First-principles data

Calculations on an In atom (bonded to 6 O; 2.92 Å from the defect) at interstitial H (charge -1; as a hydroxyl; nearest metals Zn at 2.6 Å, In at 2.7 Å, In at 2.7 Å, In at 2.7 Å and In at 2.9 Å) in amorphous InGaZnO4 (cooled at 270 K/ps) with LAK on r2SCAN geometries (remark: such values missed their lab check, which had only other elements; a learned potential made the glass; it may ionize in a larger cell; metals trap two of the electrons, and in HSE06 such forms are almost never as stable as charge +1; the sign means little, as η is near 1) yield an indium-115 quadrupolar coupling C_Q of 272 MHz.